DFT results

| Crystal | Space group | System | Method | Remark | Result |
|---|---|---|---|---|---|
| a-In-Zn-O (cation ratio In:Zn = 5:1) | - | In atom (bonded to 5 O; to 6 O without the defect; 2.50 Å from the defect) at an O vacancy (charge +2; the missing O was bonded to 4 In; nearest metals In at 2.3 Å, In at 2.5 Å, In at 2.6 Å, In at 2.7 Å and Zn at 3.2 Å) | r2SCAN | not checked against measurements; a learned potential made the glass; without the cell's charged background, about 0.2 eV higher per unit of positive charge; with the core hole its sign may differ | initial-state chemical shift of the In 1s binding energy from its mean in the defect-free film 0.42 eV; change in the atom's initial-state In 1s binding energy on introducing the defect 0.28 eV |
| dehydrated a-SiO2 (strained, exposed Si sites, 1.4 free OH nm⁻²) | - | surface Si atom (bonded to 4 O, and to N of the adsorbate; 1.4 Å below the adsorbate-free surface's top heavy atom) beside intact adsorbed SiMe3(NEt2), coverage 0.69 × 10¹⁴ cm⁻² | PBEsol ΔSCF on r²SCAN+rVV10 geometries | its lab check passed, but had no case like this; one small patch, and a learned potential made the glass; the surface is metastable, as it has a lower form | Si 2p3/2 core-level binding energy (CLBE, from the surface's pre-adsorption vacuum level, aligned to one measured peak) 108.84 eV; Si 2p3/2 CLS relative to the substrate component 0.27 eV |
| the gas-phase dissociative electron attachment e⁻ + SnH(vinyl) → Sn(vinyl)⁻ + H | - | - | CCSD(T)//ωB97X-D3(BJ) | not checked against measurements | 0 K thermochemical threshold energy 1.53 eV |
| the reaction HCN* → CN* + H* on N/Ti-terminated TiN(100) | - | - | optB88-vdW//rev-vdW-DF2 | the same calculation in rev-vdW-DF2 missed its lab check | activation energy from the adsorbed reactant 0.84 eV; apparent activation energy relative to the gas-phase reactant 0.12 eV |
| monoclinic ZrO2 | P21/c | H_{i}–H_{i} complex, charge 0, C1 symmetry, atom: one of the defect's two H, with 1 H and 1 Zr as neighbours | r2SCAN | - | Einstein frequency along the stiffest axis (all other atoms fixed) 3096 cm-1; Einstein-oscillator wavenumber ν̃_E for one atom vibrating along its second-stiffest axis in an otherwise rigid lattice 1029 cm-1; lowest principal Einstein frequency of the atom with the rest of the lattice held fixed 453 cm-1 |
| unsupported w-ZnO(10-10) film (P6_3mc, 6 cation layers) | - | 2×1 cell, with 2 × (O replaced by 2 F) on each face per 34 Å² cell | one-shot HSE06 on r²SCAN+rVV10 orbitals and geometries | this method missed its lab check; the k-mesh can miss a band edge | E_vac − E_VBM(bulk) averaged over both surfaces 9.02 eV |
| Si0.5Ge0.5(100)-(2×1) with its dimer atoms each bearing one Cl | - | etch step (*Si)SiCl3 → *SiCl + SiCl2(g) (SiCl2 leaving; once the site has reacted with 2 Cl2), surface area of 1.22 nm² per cell | HSE06-D3(BJ)//r²SCAN+rVV10 | r2SCAN+rVV10 missed its lab check on barriers; includes the strain of a crowded layer; one random arrangement of the alloy | kinetic barrier 0.85 eV; reverse activation barrier relative to the adsorbed products 0.27 eV |
| gaseous LaCl3(NH3)⁺ | - | doublet, cation of: amminetrichlorolanthanum | ωB97X-D3(BJ) | - | largest ∠Cl–La–N 126 degrees |
| dissociative ionization of gas-phase GaH2(NiPr2) by electron impact to give GaH(NiPr2)⁺ + H + 2e⁻ | - | - | ωB97M-V//ωB97X-D3(BJ) | not checked against measurements | 0 K thermochemical threshold energy 9.31 eV |
| F⁻-assisted reaction Si(OSiH3)2(OH)-OSiH3 + H2O (aq, Si-O cleavage, SiO2 cluster model) | - | explicit solvation by 3 further H2O, 1 mol dm⁻³ etchant, associative mechanism as an alternative to the lowest route found | ωB97M-V/SMD//B3LYP-D4 | this method missed its lab check | ΔG‡ at 25 °C (maximum rise in G from the reactants or any prior minimum) 76.0 kJ mol⁻¹ |
| monoclinic HfO2 | P21/c | N on O's site, threefold O site, charge -1, no free-carrier scattering, 1e20 defects/cm³, axes a < b < c | r²SCAN + T-matrix and Boltzmann transport | this method missed its lab check on dopants that give free carriers; the defect's scattering is probably a little low; the host's anharmonic force constants fit less well than usual | a-axis phonon thermal conductivity at 300 K 12.9 W/(m K); κph (∥ b, T = 300 K) 14.3 W/(m K); lattice thermal conductivity perpendicular to the ab plane at 300 K 10.9 W/(m K) |
| amorphous InGaZnO4 of low density (5.24 g/cm³) | - | In atom (bonded to 4 O; to 5 O without the defect; 3.97 Å from the defect) at interstitial H (charge -1; as H on metal; nearest metals In at 1.7 Å, Ga at 2.7 Å, Zn at 3.0 Å, Zn at 3.3 Å and Ga at 3.5 Å) | LAK on r²SCAN geometries | such values missed their lab check, which had only other elements; a learned potential made the glass; usually not the lowest form at this charge | C_Q (e²qQ/h) of ¹¹⁵In -157 MHz |
| gas-phase ion-pair formation e⁻ + Mo(NtBu)2 → Mo(NtBu)⁻ + NtBu⁺ (rearranged) + e⁻ | - | - | r²SCAN-D4//ωB97X-D3(BJ) | not checked against measurements; a ground state's spin is unsure | 0 K thermochemical threshold energy 9.94 eV |
| short-circuited SrRuO3/PbTiO3/SrRuO3 (001) capacitor with a tetragonal P4mm film and RuO2-terminated electrodes | - | thickness 17 cation planes, terminated by PbO, in-plane biaxial strain -1%, SrRuO3 in the cubic perovskite structure strained to match the ferroelectric, abrupt junctions, single-domain state | LDA on r²SCAN+rVV10 geometries | not checked against measurements; sensitive to spin; carriers spilled into the film in r2SCAN+rVV10, so barriers and fields reflect a pinned band edge, not the interface | out-of-plane electric field in the film (negative when opposite to the polarization) -3.9 MV/cm |
| Ga2O3 in the amorphous state | - | Ga atom (neighbours O at 1.81, 1.87, 1.90, 1.97 and 2.21 Å; nearest metal Ga at 2.81 Å; 4.44 Å from the defect) at an O vacancy (charge +1; the missing O was bonded to 3 Ga; nearest metals Ga at 1.7 Å, Ga at 2.3 Å, Ga at 3.1 Å, Ga at 3.3 Å and Ga at 3.6 Å) | HSE06 on r²SCAN geometries | not checked against measurements; a learned potential made the glass; this method's Ga and In couplings were 30 to 70% too small in two measured radicals; the isotropic part lacks core polarization; this form is never the stable one in HSE06 | ⁶⁹Ga isotropic hyperfine coupling constant 52.1 MHz; smallest-magnitude principal value of the ⁶⁹Ga hyperfine tensor 51.2 MHz; principal value of A(⁶⁹Ga) with the second-largest magnitude 52.1 MHz; principal ⁶⁹Ga HFCC (largest in magnitude) 53.1 MHz |
| beta-Si3N4 | P63/m | Si_{i}, charge -1, spin 1/2, about Cs symmetry, nucleus: N with 3 Si at 1.74 to 1.76 Å, 3.07 Å from the atom with the most spin, mean of 2 alike | HSE06 | - | p-orbital spin population in the atom's PAW sphere 0.009 electrons |
| wurtzite-type AlN(0001) layer contacted on both sides by grounded VN(001) electrodes | - | d = 8 cation planes, B1-phase VN strained to be commensurate with the film, one domain, abrupt junctions, P pointing toward higher plane numbers | r²SCAN+rVV10 | not checked against measurements; the electrode is strained by up to 7.3%; an electrode reconstructed | out-of-plane component of the cation–anion relative polar displacement for cation layer 1 0.59 Å; out-of-plane component of the cation–anion relative polar displacement for cation layer 2 0.59 Å; out-of-plane component of the cation–anion relative polar displacement for cation layer 3 0.59 Å; out-of-plane component of the cation–anion relative polar displacement for cation layer 4 0.59 Å; out-of-plane component of the cation–anion relative polar displacement for cation layer 5 0.59 Å; out-of-plane component of the cation–anion relative polar displacement for cation layer 6 0.59 Å |
| orthorhombic Ta3N5 | - | Zr_{Ta}, Wyckoff position 4c, coordinated by 6 N at an average distance of 2.08 Å | HSE06 | less sure for a partly filled d or f shell | (+3/-1) defect level above the top of the valence band 0.78 eV; (+3/-1) defect level below the bottom of the conduction band 1.49 eV |
| hydroxylated bixbyite Y2O3(111) surface with a bridging OH density of 3.1 nm⁻² | - | reaction OH* + aniline → NHPh* + H2O (surface group's replacement), A = 1.94 nm² per surface cell | RPBE//r²SCAN+rVV10 | not checked against measurements; the product isn't quite the equation's | energy change on going from the separated reactants to the separated products 1.49 eV; energy of the adsorbed products relative to the separated reactants, before desorption 0.68 eV; energy of desorption of the gaseous product 0.82 eV |
| bare (110) face of tungsten | - | reaction phenol → C6H5O* + H* (by C-H scission), A = 1.13 nm², P = 10 Pa | transition-state theory on r²SCAN+rVV10 | this method missed its lab check on sticking probabilities; with estimated vibrations | log10 of the pre-exponential factor for the reaction from the adsorbed state in s⁻¹ at 250 °C 13.0; common logarithm of the forward reaction rate coefficient (per second, from the adsorbed state) at 250 °C 5.2 |
| substitutional P at the Ta site 1.2 Å below the Si-terminated TaSi2(10-12) surface | - | P displaced from the lattice site after relaxation | rev-vdW-DF2 | this method missed its lab check on pure metals; metastable, as the impurity lies lower away from the site; reference state: metastable, as a structure with a displaced host atom lies lower | energy of segregation from the corresponding site 4.2 Å deep to this site (negative if favorable) -1.54 eV |
| In2O3 in the amorphous state | - | O atom (bonded to 3 In at 2.08 to 2.20 Å) (the higher in coupling of 2 such), pristine, quenched model 1 | r²SCAN with semicore states | such values missed their lab check; a learned potential made the glass | nuclear quadrupole coupling constant C_Q of ¹⁷O 3.46 MHz |
| bare (0001) face of ruthenium | - | reaction Hf(NMe2)4 → Hf(NMe2)3* + NMe2* (Hf(NMe2)4 = tetrakis(dimethylamido)hafnium) at a full inhibitor layer of ethanethiol (bound by EtSH → C2H5S* + ½ H2; 6.3 per nm²), less one molecule per cell,, A = 1.57 nm² per cell | rev-vdW-DF2//r²SCAN+rVV10 | not checked against measurements; a structure isn't fully relaxed; from a constrained structure, not a true saddle; the inhibitors move aside, over an unknown barrier | TS energy relative to separated reactants 3.03 eV; activation energy Ea referenced to the adsorbed state 3.58 eV; shift of the transition-state energy by the inhibitor, inhibited less uninhibited surface, each at its best site 5.59 eV |
| InGaZnO4 (R3m) with Be on 25% of the Zn sites (3.1×10²¹ cm⁻³) | - | crystal with Ga and Zn in separate layers, periodic array of neutral dopants, at the undoped r2SCAN lattice, no spin-orbit coupling | r2SCAN | not checked against measurements | folding-corrected conduction band slope dE/dk relative to the undoped band's, at the energy one electron per dopant would fill up to 0.97; spectral weight of the unfolded conduction band at the level corresponding to one electron per dopant 95 %; relative Be weight in conduction-band states at the one-electron-per-dopant filling level 0.7 %; replaced-atom character of the undoped conduction band at the energy corresponding to a filling of one electron per dopant 1.9 % |
| C interstitial at the asymmetric Σ27 (1 -4 1)/(-11 -4 5) grain boundary in bcc Mo (θ = 35.4°) | - | site at rank 43 of 67 in descending stability according to a machine-learned interatomic potential, solute atoms per area 0.79 nm⁻² | PBEsol | not checked against measurements | segregation energy vs. lowest-energy bulk site in Mo (E_seg < 0: bound) -0.64 eV |
| gas-phase reaction Te(NEtMe)2 + H2O → Te(NEtMe)(OH) + HNEtMe | - | - | transition-state theory on r²SCAN-D4//PBE0-D3(BJ) | not checked against measurements; the barrier from the reactants' complex may be much higher | log10(k_obs/s⁻¹) under pseudo-first-order conditions, 100 Pa co-reactant, 200 °C 0.3; log10(k_obs/s⁻¹) under pseudo-first-order conditions, 100 Pa co-reactant, 300 °C 0.7; log10(k_obs/s⁻¹) under pseudo-first-order conditions, 100 Pa co-reactant, 400 °C 0.9 |
| polar o-HfO2 with 6.25% of the cations replaced by Si | - | 0% biaxial strain relative to the polar phase's (111) plane, lowest-energy orientation for this phase, one Hf30Si2O64 SQS cell | HSE06 on r²SCAN+rVV10 geometries | not checked against measurements | energy of the highest filled state with respect to the polar Pca2_1 film's, with the anions as the alignment reference 0.00 eV; anion-aligned conduction band edge, with the polar Pca21 film's conduction band edge as zero 0.00 eV |
| alpha-Ge | - | F_{Ge}, each chemical potential set to the energy per atom of the pure element | HSE06 | an unsure finite-size correction; not converged with the cell's size; not checked against measurements | defect formation energy ΔHD,q (q = -1, EF = EV) 0.47 eV; defect formation energy ΔHD,q (q = -2, EF = EV) 0.98 eV |
| C2H2(ads) on CoSi2(111) with Si termination | - | - | optB88-vdW//rev-vdW-DF2 | the same calculation in rev-vdW-DF2 missed its lab check | surface binding energy of the adsorbate, Eb (negative if bound) -2.39 eV; formation energy relative to CH4(g) and H2(g) 2.04 eV |
| wz-GaN:Li,Zr with 4.17% Li and 8.33% Zr as percentages of all cation sites | - | zero stress, one Ga42Zr4Li2N48 SQS supercell, coherent switching path through the planar layered-hexagonal structure | HSE06 on r²SCAN+rVV10 geometries | not checked against measurements | polarization reversal barrier 365.3 meV per formula unit |
| gaseous Ga(AsH3) | - | name: (arsine)gallium | binary-encounter-Bethe (BEB) theory on Hartree-Fock orbitals with an ωB97M-V threshold | not checked against measurements | electron-impact TICS at 8 eV 1.24 Å²; electron-impact TICS at 10 eV 2.13 Å²; electron-impact TICS at 12 eV 3.09 Å²; electron-impact TICS at 15 eV 4.42 Å²; electron-impact TICS at 20 eV 6.60 Å²; electron-impact TICS at 30 eV 8.83 Å² |
| a-Ga-Zn-O (cation ratio Ga:Zn = 1:2) | - | O atom (neighbours Ga at 1.81 Å (which has 3 O), Ga at 1.86 Å (4 O), Zn at 2.18 Å (5 O); 3.13 Å from the defect) at an O vacancy holding one H (charge 0; as H on metal; the missing O was bonded to 2 Ga and 1 Zn; nearest metals Zn at 1.6 Å, Ga at 1.8 Å, Zn at 3.0 Å, Ga at 3.0 Å and Zn at 3.4 Å) | HSE06 on r²SCAN geometries | not checked against measurements; a learned potential made the glass; this form is never the stable one in HSE06 | ¹⁷O Fermi contact term -19.4 MHz; smallest-magnitude principal component of the oxygen-17 hyperfine interaction -5.4 MHz; intermediate-magnitude ¹⁷O A-tensor principal component -6.0 MHz; largest-magnitude principal component of the oxygen-17 hyperfine interaction -46.8 MHz |